{"compound": "Cu8Rh", "space_group": "I4/mmm, #139", "method": "r2SCAN", "plasma energy ħω_p [eV]": 5.90, "square root of the mean-square Fermi velocity [×10⁵ m/s]": 6.35, "ρ·λ [×10⁻¹⁶ Ω m²]": 9.34, "lowest Drude plasma frequency [eV]": 5.61, "maximum plasma frequency [eV]": 6.03, "ρλ along the most favorable axis [×10⁻¹⁶ Ω m²]": 9.19}
{"compound": "Co3Fe2Pt4", "space_group": "C2/m, #12", "method": "r2SCAN", "plasma energy ħω_p [eV]": 5.12, "square root of the mean-square Fermi velocity [×10⁵ m/s]": 4.79, "ρ·λ [×10⁻¹⁶ Ω m²]": 12.7, "lowest Drude plasma frequency [eV]": 4.92, "maximum plasma frequency [eV]": 5.50, "ρλ along the most favorable axis [×10⁻¹⁶ Ω m²]": 11.2}
{"compound": "Au2La4Pd5", "space_group": "P2/m, #10", "method": "r2SCAN", "plasma energy ħω_p [eV]": 2.79, "square root of the mean-square Fermi velocity [×10⁵ m/s]": 4.25, "ρ·λ [×10⁻¹⁶ Ω m²]": 28.8, "lowest Drude plasma frequency [eV]": 2.38, "maximum plasma frequency [eV]": 3.09, "ρλ along the most favorable axis [×10⁻¹⁶ Ω m²]": 25.1}
{"compound": "Cu3Si2Y", "space_group": "C2/m, #12", "method": "r2SCAN", "plasma energy ħω_p [eV]": 4.05, "square root of the mean-square Fermi velocity [×10⁵ m/s]": 6.19, "ρ·λ [×10⁻¹⁶ Ω m²]": 19.7, "lowest Drude plasma frequency [eV]": 3.31, "maximum plasma frequency [eV]": 4.69, "ρλ along the most favorable axis [×10⁻¹⁶ Ω m²]": 15.6}
{"compound": "Ba5AuO", "space_group": "C2/c", "method": "r2SCAN", "plasma energy ħω_p [eV]": 1.28, "square root of the mean-square Fermi velocity [×10⁵ m/s]": 2.16, "ρ·λ [×10⁻¹⁶ Ω m²]": 70.7, "lowest Drude plasma frequency [eV]": 1.18, "maximum plasma frequency [eV]": 1.33, "ρλ along the most favorable axis [×10⁻¹⁶ Ω m²]": 63.8}
{"compound": "Ba4Mg3Ga", "space_group": "P4/mmm", "method": "r2SCAN", "plasma energy ħω_p [eV]": 3.21, "square root of the mean-square Fermi velocity [×10⁵ m/s]": 4.49, "ρ·λ [×10⁻¹⁶ Ω m²]": 22.4, "lowest Drude plasma frequency [eV]": 2.65, "maximum plasma frequency [eV]": 3.46, "ρλ along the most favorable axis [×10⁻¹⁶ Ω m²]": 19.3}
{"compound": "Ti2CoAl3", "space_group": "P63/mmc", "method": "r2SCAN", "plasma energy ħω_p [eV]": 2.48, "square root of the mean-square Fermi velocity [×10⁵ m/s]": 2.88, "ρ·λ [×10⁻¹⁶ Ω m²]": 23.9, "lowest Drude plasma frequency [eV]": 2.41, "maximum plasma frequency [eV]": 2.63, "ρλ along the most favorable axis [×10⁻¹⁶ Ω m²]": 23.3}
{"compound": "C2La4Se", "space_group": "R-3m, #166", "method": "r2SCAN+rVV10", "plasma energy ħω_p [eV]": 2.60, "square root of the mean-square Fermi velocity [×10⁵ m/s]": 3.58, "ρ·λ [×10⁻¹⁶ Ω m²]": 27.5, "lowest Drude plasma frequency [eV]": 1.52, "maximum plasma frequency [eV]": 3.00, "ρλ along the most favorable axis [×10⁻¹⁶ Ω m²]": 21.2}
{"compound": "AgMg2Zn", "space_group": "Pmmm, #47", "method": "r2SCAN", "plasma energy ħω_p [eV]": 7.78, "square root of the mean-square Fermi velocity [×10⁵ m/s]": 12.2, "ρ·λ [×10⁻¹⁶ Ω m²]": 10.3, "lowest Drude plasma frequency [eV]": 7.72, "maximum plasma frequency [eV]": 7.85, "ρλ along the most favorable axis [×10⁻¹⁶ Ω m²]": 10.1}
{"compound": "Ag2Al3", "space_group": "P1, #1", "method": "r2SCAN", "plasma energy ħω_p [eV]": 7.08, "square root of the mean-square Fermi velocity [×10⁵ m/s]": 9.81, "ρ·λ [×10⁻¹⁶ Ω m²]": 10.2, "lowest Drude plasma frequency [eV]": 6.70, "maximum plasma frequency [eV]": 7.32, "ρλ along the most favorable axis [×10⁻¹⁶ Ω m²]": 9.56}
{"compound": "CuHfRhSn", "space_group": "F-43m, #216", "method": "r2SCAN", "plasma energy ħω_p [eV]": 1.57, "square root of the mean-square Fermi velocity [×10⁵ m/s]": 2.49, "ρ·λ [×10⁻¹⁶ Ω m²]": 51.4}
{"compound": "Al6PtZn2", "space_group": "Immm, #71", "method": "r2SCAN", "plasma energy ħω_p [eV]": 5.98, "square root of the mean-square Fermi velocity [×10⁵ m/s]": 9.76, "ρ·λ [×10⁻¹⁶ Ω m²]": 14.6, "lowest Drude plasma frequency [eV]": 5.27, "maximum plasma frequency [eV]": 6.38, "ρλ along the most favorable axis [×10⁻¹⁶ Ω m²]": 12.7}
{"compound": "WPd9Cu2", "space_group": "P4/mmm", "method": "r2SCAN", "plasma energy ħω_p [eV]": 3.49, "square root of the mean-square Fermi velocity [×10⁵ m/s]": 2.82, "ρ·λ [×10⁻¹⁶ Ω m²]": 13.1, "lowest Drude plasma frequency [eV]": 3.24, "maximum plasma frequency [eV]": 3.61, "ρλ along the most favorable axis [×10⁻¹⁶ Ω m²]": 12.9}
{"compound": "PSnY2", "space_group": "R-3m, #166", "method": "r2SCAN+rVV10", "plasma energy ħω_p [eV]": 3.68, "square root of the mean-square Fermi velocity [×10⁵ m/s]": 6.57, "ρ·λ [×10⁻¹⁶ Ω m²]": 24.5, "lowest Drude plasma frequency [eV]": 2.31, "maximum plasma frequency [eV]": 4.19, "ρλ along the most favorable axis [×10⁻¹⁶ Ω m²]": 19.7}
{"compound": "Ag5Pt2", "space_group": "C2/m, #12", "method": "r2SCAN", "plasma energy ħω_p [eV]": 5.29, "square root of the mean-square Fermi velocity [×10⁵ m/s]": 8.25, "ρ·λ [×10⁻¹⁶ Ω m²]": 15.4, "lowest Drude plasma frequency [eV]": 4.92, "maximum plasma frequency [eV]": 5.74, "ρλ along the most favorable axis [×10⁻¹⁶ Ω m²]": 14.3}
{"compound": "ScZr2Rh2", "space_group": "Cmcm", "method": "r2SCAN", "plasma energy ħω_p [eV]": 3.82, "square root of the mean-square Fermi velocity [×10⁵ m/s]": 4.26, "ρ·λ [×10⁻¹⁶ Ω m²]": 15.8, "lowest Drude plasma frequency [eV]": 1.73, "maximum plasma frequency [eV]": 5.12, "ρλ along the most favorable axis [×10⁻¹⁶ Ω m²]": 8.76}